First-principles data

wurtzite indium antimonide (P6$_3$mc), +1% biaxial strain in the (0001) plane; r²SCAN; out-of-plane strain ε$_⊥$ for the (0001) orientation -0.387 %
Ga$_2$B$_3$N$_4$As (R3m), +2.4% biaxial strain in the (0001) plane; PBE+D3(BJ); out-of-plane strain ε$_⊥$ for the (0001) orientation -0.158 %